Computed values

r2SCAN+rVV10 predicts that the point defect Mn(Sb) in BiSbTe₃ (P2/m) (an ordered alloy) has a manganese Bader net charge at a total defect charge of -1 of 0.99 e.